Computed values

PbSeS6 in C2 by PBE => volume 30.6 Å³/atom
KCs2As in No. 194 by PBE => volume 60.2 Å³/atom
In4PdCa in No. 63 by r2SCAN => volume 23.6 Å³/atom
RbCu3Br4 in P2 by r2SCAN+rVV10 => volume 27.2 Å³/atom
Mn4MgO5 in No. 119 by PBE => volume 12.6 Å³/atom
Na2PdTe in P-3m1 by r2SCAN+rVV10 => volume 27.3 Å³/atom
PtTa4B2 in No. 65 by PBE => volume 14.1 Å³/atom
RuAcP in No. 194 by r2SCAN+rVV10 => volume 21.9 Å³/atom